Simulation summary

lone Co adatom on 3% biaxially compressed Mo(110) / r2SCAN+rVV10 (remark: functionals disagree on its spin) / distance to the nearest Mo atom (at its lowest site) 2.39 Å / height above the clean surface's outermost atom (at its lowest site) 1.82 Å / Bader charge (at its lowest site) -0.23 e / magnitude of its Hirshfeld spin moment (at its lowest site) 1.97 μB